TaWS₂Se₂ (P3m1)
functional: vdW-DF2
remark: doubtful: it includes the strain energy of another functional's geometry
ΔH_f: -0.68 eV atom⁻¹

Sn₂VSe₃Te₃ (P3m1)
functional: PBE+D3(BJ)
ΔH_f: -0.26 eV atom⁻¹

Pd₃Bi₂Te₂ (R3̄m)
functional: DFT-PBEsol
ΔH_f: -0.27 eV atom⁻¹

AgBiSe2 (I41/amd)
functional: revPBE+D3(BJ)
ΔH_f: -0.22 eV atom⁻¹
measured: AgBiSe2 (P-3m1): formation enthalpy = -94.1 kJ/mol (298 K, EMF)

Hf₃VO₈ (Pmmm)
functional: DFT-PBEsol
ΔH_f: -3.21 eV atom⁻¹

HfTiGeSi₃ (C2)
functional: DFT-PBE
ΔH_f: -0.47 eV atom⁻¹

CdSnO₂ (Pm)
functional: rev-vdW-DF2
ΔH_f: -1.15 eV atom⁻¹

CoNiCu (I4mm)
functional: DFT-PBE
ΔH_f: 0.06 eV atom⁻¹

Ba₄Co₂O₇ (Cmce)
functional: PBE+U
ΔH_f: -2.39 eV atom⁻¹

BiSb3Se3Te3, sheet
functional: DFT-PBEsol
ΔH_f: -0.17 eV atom⁻¹

BaPI (Cc)
functional: PET-OMat-S (machine-learned potential)
ΔH_f: -0.77 eV atom⁻¹

PbZnAsI (Pmm2)
functional: TPSS
remark: doubtful: it includes the strain energy of another functional's geometry
ΔH_f: -0.11 eV atom⁻¹

Bi2PbSnO6 (Pmm2)
functional: DFT-PBEsol
ΔH_f: -1.21 eV atom⁻¹

B4 MgSe
functional: DFT-PBEsol
ΔH_f: -1.22 eV atom⁻¹
measured: MgSe (rocksalt, Fm-3m): formation enthalpy = -272.3 kJ/mol (298 K)

Mg₄HfSnO₈ (P2/m)
functional: DFT (LDA)
remark: doubtful: it includes the strain energy of another functional's geometry
ΔH_f: -2.96 eV atom⁻¹

SrFe₂SnO₆ (P4/mmm)
functional: DFT-PBEsol
remark: doubtful: it includes the strain energy of another functional's geometry
ΔH_f: -1.64 eV atom⁻¹